Calculations on F incorporated on the O sublattice (site 2 of 3) in TiSi3O8 (space group Immm, no. 71) (1 in 24) with PBEsol yield a calculated widest gap near the Fermi level of 1.932 eV and a calculated gap between filled and empty levels of 0.000 eV. Calculations on the (010) surface of InGa2Al2As5 (space group Cm) (6.2 Å film) with PBE+D3(BJ) yield an ionization potential of 5.2 eV. With rev-vdW-DF2, we obtain for zinc selenide a calculated smallest direct gap of 1.246 eV. Measurements on ZnSe (F-43m) find a band gap of 2.67 eV (cubic, 300 K). With LDA, we obtain for N incorporated on the O sublattice (site 1 of 3) in HfGe3O8 (space group Cmmm, no. 65) (12.5% N) a net spin moment of the cell of 1 μB and a largest spin moment on one atom of 0.748 μB. With MACE-MPA-0 (machine-learned potential), we obtain for Mn substituting for Sc (site 2 of 2) in Sc2Au2SnGe (space group P-4m2) (1 in 8) a substitution energy of 2.4 eV. With PBE, we obtain for the (100) surface plane of Ag2CuSn (space group Pmn21, no. 31) (9.2 Å film) a density of states within about 0.2 eV of the Fermi level of 0.234 states/eV per atom. Calculations on AgCuO4 (space group Imma, no. 74) with PBEsol yield a lattice constant a of 5.477 Å, a lattice constant b of 6.066 Å, a lattice constant c of 9.192 Å, a density of 5.121 g/cm³, a mean distance to the nearest neighbour of 1.929 Å and a shortest distance between two atoms of 1.862 Å. Calculations on a sheet of alpha-V2O5 (space group Pmmn) (2 layers) with HSE06 yield an electron affinity of 6.5 eV. In experiments on V2O5 (Pmmn), the electron affinity is 6.46 eV.